Simulation summary

formula, symmetry, functional, calculated E_g [eV]
PbAl2O5, Cmcm, r2SCANh, 2.90